Computed values

WN (tungsten mononitride) (P6_3mc), started as P63mc; PBE; mean density of states in a window of roughly ±0.4 eV centred on E_F 0.386 states/eV per atom
Co5Ni2SiGe3 (P-6m2); r2SCAN; mean density of states in a window of roughly ±0.4 eV centred on E_F 0.661 states/eV per atom; spin polarisation in the vicinity of the Fermi level -31.16 %; largest on-site spin moment 1.288 μ_B
Pt4Se7Te (Cm), -1.6% biaxial strain in the (001) plane; rev-vdW-DF2; mean density of states in a window of roughly ±0.4 eV centred on E_F 0.316 states/eV per atom; strain-induced change in total energy 3.784 meV per atom; mean in-plane stress (negative in compression) -1.783 GPa
CrN (chromium nitride) (I4/mmm), +2.4% biaxial strain in the (100) plane, other dimensions held; PBEsol (remark: doubtful); mean density of states in a window of roughly ±0.4 eV centred on E_F 0.615 states/eV per atom
Pd2Ni6Ge7Si (Pm), +1% biaxial strain in the (001) plane; rSCAN; mean density of states in a window of roughly ±0.4 eV centred on E_F 0.289 states/eV per atom
Ti5HfCN5 (Cm), -1% uniaxial strain along [100]; PBE; mean density of states in a window of roughly ±0.4 eV centred on E_F 0.364 states/eV per atom; strain-induced change in total energy 1.622 meV per atom; uniaxial stress σ (positive in tension) -5.004 GPa
Ti2MoAlC2 (P63mc), -2% biaxial strain in the (11-20) plane; r2SCAN; mean density of states in a window of roughly ±0.4 eV centred on E_F 0.326 states/eV per atom; strain-induced change in total energy 13.78 meV per atom; mean in-plane stress (negative in compression) -9.063 GPa
YPd3N2I2 (Cc), -3% biaxial strain in the (001) plane; vdW-DF-C09; mean density of states in a window of roughly ±0.4 eV centred on E_F 0.433 states/eV per atom
Li2Pd2PtSN8 (C2/m), +1.5% shear strain between [010] and [001]; r2SCAN; mean density of states in a window of roughly ±0.4 eV centred on E_F 0.545 states/eV per atom
TiMn2 (P63/mmc), +2% biaxial strain in the (0001) plane; revPBE; mean density of states in a window of roughly ±0.4 eV centred on E_F 1.373 states/eV per atom
TiZr2TaSe8 (C2/m); PBEsol (remark: doubtful: the average over energy may be far from the value at the Fermi level itself, and can even change the other way); mean density of states in a window of roughly ±0.4 eV centred on E_F 0.358 states/eV per atom
CdSn2Se2Te (C2/c), C2 order with 56% unlike pairs; SCAN; mean density of states in a window of roughly ±0.4 eV centred on E_F 0.100 states/eV per atom
Fe4Pt5Ni7 (P-4m2), +4.5% shear strain between [100] and [001]; PBEsol; mean density of states in a window of roughly ±0.4 eV centred on E_F 0.903 states/eV per atom; spin polarisation in the vicinity of the Fermi level -50.46 %; largest on-site spin moment 3.022 μ_B; strain-induced change in total energy 10.27 meV per atom; shear stress component 5.960 GPa
HfZrCN (Cm), -0.8% uniaxial strain along [100]; LDA; mean density of states in a window of roughly ±0.4 eV centred on E_F 0.231 states/eV per atom; strain-induced change in total energy 1.112 meV per atom; uniaxial stress σ (positive in tension) -3.502 GPa
TaWSe4 (P-3m1), +1.6% uniaxial strain along [1-100]; SCAN; mean density of states in a window of roughly ±0.4 eV centred on E_F 0.335 states/eV per atom
WMoAl10 (P312), +0.75% uniaxial strain along [1-100]; r2SCAN; mean density of states in a window of roughly ±0.4 eV centred on E_F 0.168 states/eV per atom; strain-induced change in total energy 0.630 meV per atom; uniaxial stress σ (positive in tension) 1.787 GPa
V2Nb3Ta2C7 (R3m), -1% uniaxial strain along [0001]; r2SCAN; mean density of states in a window of roughly ±0.4 eV centred on E_F 0.403 states/eV per atom; strain-induced change in total energy 1.364 meV per atom; uniaxial stress σ (positive in tension) -4.282 GPa
Mn2IrPd (C2/m), +1% biaxial strain in the (001) plane; PBEsol; mean density of states in a window of roughly ±0.4 eV centred on E_F 0.973 states/eV per atom; largest on-site spin moment 3.089 μ_B; strain-induced change in total energy 2.348 meV per atom; mean in-plane stress (negative in compression) 2.811 GPa
MoRu11 (R32), -0.5% uniaxial strain along [1-100]; PBE; mean density of states in a window of roughly ±0.4 eV centred on E_F 0.900 states/eV per atom; strain-induced change in total energy 0.511 meV per atom; uniaxial stress σ (positive in tension) -2.377 GPa
MgBi2O5 (Cmcm); PBEsol; mean density of states in a window of roughly ±0.4 eV centred on E_F 0.307 states/eV per atom
CaMn4O8 (R-3m); PBE; mean density of states in a window of roughly ±0.4 eV centred on E_F 0.359 states/eV per atom; spin polarisation in the vicinity of the Fermi level -98.90 %; largest on-site spin moment 2.471 μ_B
RbCuF3 (Pm-3m); LDA; mean density of states in a window of roughly ±0.4 eV centred on E_F 0.324 states/eV per atom
TiPdSi2 (Pmc2_1), -1% biaxial strain in the (010) plane; PBE; mean density of states in a window of roughly ±0.4 eV centred on E_F 0.530 states/eV per atom; strain-induced change in total energy 1.369 meV per atom; mean in-plane stress (negative in compression) -1.498 GPa
ScTiN2 (P-3m1); PW91; mean density of states in a window of roughly ±0.4 eV centred on E_F 0.261 states/eV per atom